DFT results

Formula; Case; Functional; Final number of oxygen vacancies (V_O); Final number of silicon vacancies (V_Si); Residual misplaced atom count (interstitial, shifted or anti-site); Number of atoms that replaced another atom of the same element; Final PKA distance d_final from its starting site [Å]
SiO2; recoiling O atom, α-quartz structure, bonded to 2 Si, 180-atom cell at 0 K, kicked about 3° off [11-20], 22° from pointing at a bonded neighbour, on a line that passes 0.3 Å from the O atom 4.9 Å ahead, one trajectory after a recoil of 39.1 eV; r2SCAN molecular dynamics; 0.00; 0.00; 3; 0.00; 3.6